Calculated properties

## ordered Hf0.5Zr0.5O2 in Pc, monoclinic, Si_Hf-W_Hf, polar orthorhombic phase, Hf and Zr in alternate (001) planes, charge 0, spin 1, about C1 symmetry, nucleus: Zr with 7 O at 2.11 to 2.30 Å, 3.36 Å from the atom with the most spin
PBEsol on HSE06 geometries results
remark: hardly checked against measurements for such a metal; the isotropic part lacks core polarization
anisotropic component (A∥ − A_iso)/2 of the ⁹¹Zr hyperfine tensor: -0.56 MHz

## monoclinic ZrO2 in P21/c, C on O's site next to Sr on Zr's site, charge -1, spin 1/2, on the O site with 3 Zr at a mean 2.09 Å, about C1 symmetry, nucleus: Zr with 6 O at 2.04 to 2.32 Å and 1 C at 2.27 Å, 2.27 Å from the atom with the most spin
DD-PBE0 on HSE06 geometries results
remark: the isotropic part lacks core polarization
anisotropic component (A∥ − A_iso)/2 of the ⁹¹Zr hyperfine tensor: -1.25 MHz

## ZrSiO4 in I41/amd, Al on Si's site next to interstitial H, charge -1, spin 1/2, about C1 symmetry, nucleus: Zr with 8 O at 2.17 to 2.34 Å and 1 H at 2.49 Å, with the most spin
r2SCAN on HSE06 geometries results
remark: hardly checked against measurements for such a metal; this charge is never the stable one; the orbital term is left out, and may be large; the isotropic part lacks core polarization; in a test radical the isotropic part was over 25% off the all-electron value
anisotropic component (A∥ − A_iso)/2 of the ⁹¹Zr hyperfine tensor: 21.6 MHz